First-principles data

With optB86b-vdW, we obtain for Hf₃TaSiGe in Ama2 (remark: doubtful: it includes the strain energy of another functional's geometry) an enthalpy of formation of -0.65 eV per atom.